Computed values

At the one-shot HSE06 on r2SCAN+rVV10 orbitals and geometries level, a free-standing (112) film of 8 cation layers cut from tetragonal (P42/nmc) Hf0.5Zr0.5O2 (indexed on a 3.6 × 3.6 × 5.2 Å cell, Hf and Zr in alternate planes, 1×2 cell, bare) (remark: not checked against measurements) shows an energy of the crystal that it was cut from relative to the bulk monoclinic (P21/c) phase of 125.9 meV per cation.